First-principles data

According to r2SCAN+rVV10, orthorhombic Rb₂MnTiS₄ (space group Fddd, #70) has a NN Ti–S separation of 2.27 angstrom, a NN Mn–S separation of 2.36 angstrom and a NN Rb–S separation of 3.51 angstrom.

According to r2SCAN+rVV10, monoclinic C₁₃H₁₀ClNO (space group P2₁, #4) has a NN H–N separation of 1.02 angstrom, a NN C–H separation of 1.08 angstrom, a NN C–O separation of 1.23 angstrom, a C–C nearest-neighbor distance of 1.39 angstrom and a NN C–Cl separation of 1.74 angstrom.

At the r²SCAN level, Sr2Ag6ZnGa (space group C2/m) shows a NN Ag–Ga separation of 2.61 angstrom, a NN Ag–Zn separation of 2.61 angstrom and a NN Sr–Ag separation of 3.30 angstrom.

According to r2SCAN+rVV10, monoclinic Na₄HgSe₃ (space group Cc, #9) has a NN Hg–Se separation of 2.56 angstrom and a NN Na–Se separation of 2.78 angstrom.